First-principles data

Calculations on one impact of a neutral 35 eV Ar atom on clean Si(100)-p(2×2) asymmetric-dimer surface after addition of 10.2 Cl/nm² (impinging normally, impact parameters 1.55 Å (Cl, 0.7 Å below the top) and 1.81 Å (Cl, 1.9 Å below the top), slab 0 K) with RPBE on r2SCAN geometries (remark: not checked against measurements; a longer run might end differently; one trajectory, not a mean) yield a lasting energy change (of the relaxed slab and whatever left it, at rest, over the untouched slab and the free projectile) of 3.82 eV.